PbBaCl4 (P4/mmm), neutral barium-on-lead antisite (Ba_Pb), 24-atom cell, from the pure elements
functional: PBEsol
E_form: -4.38 eV

Ga4InP4As (Cm), tin-for-gallium substitution (Sn_Ga) (site 3 of 4), 1 in 12
functional: HSE06
remark: doubtful: it includes the strain energy of another functional's geometry
substitution energy: 2.16 eV

SrNiGe3 (I4mm), (100) surface, 6.5 Å film
functional: HSE06
remark: doubtful: it includes the strain energy of another functional's geometry
surface energy σ: 0.84 J m-2

InAg (P6/mmm), gold-for-silver substitution (Au_Ag), 1 in 18
functional: r2SCAN
a-axis length: 5.764 Å
lattice parameter c: 4.768 Å
average of the 10 shortest interatomic distances from the doping site: 2.896 Å
ΔV/V (per-atom volumes): -0.010 %

CaBa2S3 (100) surface (Immm), 8.6 Å film
functional: HSE06
surface energy σ: 0.71 J m-2

GaInCu2S4 (I-42m), silver-for-copper substitution (Ag_Cu), 1 in 8
functional: PBEsol
substitution energy: 0.50 eV

HgK2Te2 (010) surface (C2/m), 10.6 Å film
functional: PBEsol
mean NN distance: 2.951 Å
film thickness (nucleus to nucleus): 7.107 Å
minimum interatomic distance: 2.602 Å

Pb2K2AsSb (11-20) surface (P3m1), 4.4 Å film
functional: HISS
remark: doubtful: it includes the strain energy of another functional's geometry
surface energy σ: 0.31 J m-2

half-Heusler RuVSb (110) surface, 10.6 Å film
functional: HISS
VBM depth below vacuum: 4.74 eV

Pt3RhRu4 (P4mm)
functional: PET-OMAD-S (machine-learned potential)
G_VRH: 150.9 GPa
aggregate Young's modulus Y (VRH): 386.3 GPa
C11: 539.6 GPa
C12: 145.1 GPa
C13: 204.1 GPa
C33: 448.6 GPa

A15 IrTi3, aluminum-for-titanium substitution (Al_Ti), 1 in 24
functional: HSE06
substitution energy: -0.65 eV

HfNbCSn, (10-10) film, about 8 Å thick, with Ge for the outermost Sn
functional: HSE06
work function φ: 3.86 eV

Ir2Pu (Fd-3m), calcium-for-plutonium substitution (Ca_Pu), 1 in 8
functional: LDA
remark: doubtful: it includes the strain energy of another functional's geometry
substitution energy: 0.45 eV

Al6NbTi5 (001) surface (Immm), 5.9 Å film
functional: HSE06
remark: doubtful: it includes the strain energy of another functional's geometry
surface energy σ: 1.89 J m-2

ZnNi2Y (001) surface (Pmma), 13.0 Å film
functional: HSE06
work function φ: 3.43 eV

Au4Si, (110) film, about 8 Å thick
functional: LDA
remark: doubtful
electronic density of states near the Fermi level (within about 0.2 eV): 0.208 states/eV per atom